With r²SCAN, we obtain for Nb$_3$Pb$_2$TlO$_{10}$ (space group C2/m, monoclinic) (remark: or more) a hole effective mass in the heaviest direction of 50 mₑ.
With r²SCAN, we obtain for LiSbSe2 (space group Fd-3m) a hole effective mass in the heaviest direction of 0.87 mₑ, a splitting between the top two valence bands at the VBM of 0.68 eV, a minimum interband spacing to the next-higher band over near-edge electron states of 0.29 eV, a minimum energy spacing between the highest and second-highest valence bands near the band edge of 0.00 eV and a largest effective mass of either carrier type along any direction of 0.87 mₑ.
With r²SCAN, we obtain for TlSbO$_3$ (space group Fd-3m, cubic) a hole effective mass in the heaviest direction of 2.46 mₑ, a splitting between the top two valence bands at the VBM of 0.27 eV, a minimum interband spacing to the next-higher band over near-edge electron states of 0.71 eV, a minimum energy spacing between the highest and second-highest valence bands near the band edge of 0.00 eV, a magnitude of the exchange splitting of the conduction band edge of 0.00 eV and a depth of the highest opposite-spin valence state below the valence band maximum of 0.00 eV.
With r²SCAN+rVV10, we obtain for Cs2GaSbCl6 (space group Fm-3m) a hole effective mass in the heaviest direction of 0.07 mₑ, a splitting between the top two valence bands at the VBM of 3.00 eV, a minimum interband spacing to the next-higher band over near-edge electron states of 0.00 eV, a minimum energy spacing between the highest and second-highest valence bands near the band edge of 3.00 eV, a largest effective mass of either carrier type along any direction of 0.35 mₑ and a larger of the electron and hole density-of-states effective masses of 0.98 mₑ.
Calculations on SiI2 (space group P-3m1) with r²SCAN+rVV10 yield a hole effective mass in the heaviest direction of 1.18 mₑ, a splitting between the top two valence bands at the VBM of 1.61 eV, a minimum interband spacing to the next-higher band over near-edge electron states of 0.35 eV, a minimum energy spacing between the highest and second-highest valence bands near the band edge of 1.44 eV and a mean conduction-band effective mass parallel to the layers of 0.25 mₑ.
Calculations on PbLa2Se4 (space group I-42d) with r²SCAN+rVV10 yield a hole effective mass in the heaviest direction of 5.75 mₑ, a splitting between the top two valence bands at the VBM of 0.17 eV, a minimum interband spacing to the next-higher band over near-edge electron states of 0.40 eV, a minimum energy spacing between the highest and second-highest valence bands near the band edge of 0.00 eV, a magnitude of the exchange splitting of the conduction band edge of 0.00 eV and a depth of the highest opposite-spin valence state below the valence band maximum of 0.00 eV.
With r²SCAN, we obtain for Ge2SiC3 (space group Cmc21) a hole effective mass in the heaviest direction of 1.23 mₑ, a valence-band DOS effective mass of 1.24 mₑ, a splitting between the top two valence bands at the VBM of 0.01 eV and a minimum energy spacing between the highest and second-highest valence bands near the band edge of 0.01 eV.
With r²SCAN+rVV10, we obtain for BiBr (space group C2/m) a hole effective mass in the heaviest direction of 1.01 mₑ, a splitting between the top two valence bands at the VBM of 0.25 eV, a minimum interband spacing to the next-higher band over near-edge electron states of 0.24 eV, a minimum energy spacing between the highest and second-highest valence bands near the band edge of 0.16 eV, a largest effective mass of either carrier type along any direction of 2.90 mₑ and a larger of the electron and hole density-of-states effective masses of 0.62 mₑ.
With r²SCAN+rVV10, we obtain for magnesium thioaluminate (space group P6$_3$mc, hexagonal) (remark: or more) a hole effective mass in the heaviest direction of 50 mₑ.
With r²SCAN+rVV10, we obtain for AlTeI (space group Pnnm, orthorhombic) a hole effective mass in the heaviest direction of 7.57 mₑ, a splitting between the top two valence bands at the VBM of 0.05 eV, a minimum interband spacing to the next-higher band over near-edge electron states of 0.00 eV, a minimum energy spacing between the highest and second-highest valence bands near the band edge of 0.00 eV and a mean conduction-band effective mass parallel to the layers of 0.27 mₑ.
Calculations on Cd$_9$Te$_8$Cl$_2$ (space group C2, monoclinic) with r²SCAN+rVV10 yield a hole effective mass in the heaviest direction of 10.37 mₑ, a splitting between the top two valence bands at the VBM of 0.30 eV, a minimum interband spacing to the next-higher band over near-edge electron states of 1.37 eV, a minimum energy spacing between the highest and second-highest valence bands near the band edge of 0.06 eV, a magnitude of the exchange splitting of the conduction band edge of 0.00 eV and a depth of the highest opposite-spin valence state below the valence band maximum of 0.00 eV.
Calculations on HfBaSe$_3$ (space group Pnma, orthorhombic) with r²SCAN+rVV10 yield a hole effective mass in the heaviest direction of 0.65 mₑ, a splitting between the top two valence bands at the VBM of 0.01 eV, a minimum interband spacing to the next-higher band over near-edge electron states of 0.03 eV, a minimum energy spacing between the highest and second-highest valence bands near the band edge of 0.00 eV, a magnitude of the exchange splitting of the conduction band edge of 0.00 eV and a depth of the highest opposite-spin valence state below the valence band maximum of 0.00 eV.